Computed values

With r2SCAN, we obtain for Rh<sub>20</sub>As<sub>3</sub>P<sub>8</sub> (P4/mmm) a mean atomic volume of 14.9 A^3/atom.
Calculations on the (10-11) surface of Nb3W2Si3C (P63/mcm) with r2SCAN yield a surface energy γ of 2.45 J/m2.
Calculations on the (010) MgCd<sub>2</sub>Se<sub>3</sub> surface (Imm2) with RPBE (remark: relaxed again to a volume 8% larger than its try's) yield an E<sub>ads</sub>(H) from RPBE of 1.43 eV.
With r2SCAN, with HSE06's ε∞, we obtain for Ba<sub>8</sub>Sr<sub>8</sub>Ca<sub>7</sub>GdMo<sub>8</sub>O<sub>47</sub>N (P1) a static dielectric constant of 26.6.
Calculations on the (100) antiperovskite Ni<sub>3</sub>InN surface (sites: 1) with RPA, on RPBE's structures yield a ΔE<sub>ads</sub> of CO at the RPA level of -1.33 eV.
With r2SCAN, we obtain for the (0001) Mg<sub>6</sub>Zr<sub>2</sub>C surface (P-3m1) a surface energy γ of 0.72 J/m2.
With r2SCAN, we obtain for Al<sub>3</sub>V<sub>3</sub>O<sub>8</sub> (R3m) a mean atomic volume of 9.7 A^3/atom.
Calculations on SrV10O15 (Cmce) with r2SCAN+U yield a shear modulus of 85 GPa and a Young modulus of 219 GPa.
Calculations on Ta<sub>8</sub>Mo<sub>4</sub>AsSe<sub>23</sub> (P1) with r2SCAN+rVV10 yield a maximum on-site magnetic moment of 0.08 μB, a magnetic polarization J of 0.00 T, an unsigned degree of spin polarisation at E<sub>F</sub> of 0.00 % and a ferromagnetic stabilization energy relative to the lowest competing magnetic order of -17 meV per magnetic atom.
With r2SCAN, we obtain for V<sub>2</sub>Al<sub>5</sub>Ge (P4/mmm) a formation energy per atom of -0.26 eV per atom.
Calculations on Ti<sub>15</sub>Ga<sub>5</sub>Sn<sub>4</sub> (Cmcm) with r2SCAN yield a mean atomic volume of 17.6 A^3/atom.
Calculations on Y<sub>3</sub>Cu<sub>5</sub> (Cmcm) with r2SCAN yield a mean atomic volume of 18.8 A^3/atom.
With r2SCAN+U, we obtain for RbBaPbF<sub>5</sub> (Cc) a mean atomic volume of 21.8 A^3/atom.
Calculations on a neutral O-site vacancy in Sr<sub>6</sub>MgFe<sub>2</sub>WO<sub>14</sub> (C2) with r2SCAN+U yield a vacancy-induced change in total magnetic moment of 2 μB.
Calculations on KTa<sub>3</sub>W<sub>2</sub>Ru<sub>4</sub>As<sub>2</sub> (P4/mmm) with r2SCAN+rVV10 yield a formation energy per atom of -0.17 eV per atom.
Calculations on olivine-type Ca<sub>2</sub>GeO<sub>4</sub> with HSE06 yield a calculated E<sub>g</sub> (direct) of 5.56 eV and a calculated band gap in the presence of spin-orbit coupling of 5.46 eV.